Computed values

Formula & Space group & System & Functional & Remark & Result \\
\hline
In(IO3)3 & P63 & at 600 K & r²SCAN & - & lattice thermal conductivity 0.71 W/(m K); isotopically pure lattice thermal conductivity 0.71 W/(m K); lattice thermal conductivity in 100 nm grains 0.69 W/(m K); lattice thermal diffusivity 0.30 mm²/s; isochoric heat capacity 2.34 MJ/(m³ K); heat capacity weighted anharmonic linewidth percent of frequency 7.6 \\
brownmillerite In2O5Sr2 & - & - & r²SCAN & signs depend on the cell's orientation & ions' part of the Pockels coefficient (r33) -2.96 pm/V; ions' part of the Pockels coefficient (r13) 0.91 pm/V; ions' part of the Pockels coefficient (r51) 0.79 pm/V; ions' part of the Pockels coefficient (r23) 0.44 pm/V; ions' part of the Pockels coefficient (r42) 0.39 pm/V \\